Calculated properties

Compound & Symmetry & Case & Method & Result \\
\hline
TiW3 & #63 & - & hybrid DFT (HSE06) & electronic DOS in a window of about ±0.2 eV centered on the Fermi energy 0.771 states/eV per atom \\
NbW5Mo2 & #139 & - & DFT (r2SCAN) & electronic DOS in a window of about ±0.2 eV centered on the Fermi energy 0.453 states/eV per atom \\
NbCuZn2 & #123 & - & DFT (LDA) & electronic DOS in a window of about ±0.2 eV centered on the Fermi energy 0.372 states/eV per atom; mean Fermi speed 6.674 10⁵ m/s \\
Zr3W2 & #139 & cell parameters taken from Ta3W2 & DFT-PBEsol & electronic DOS in a window of about ±0.2 eV centered on the Fermi energy 1.413 states/eV per atom \\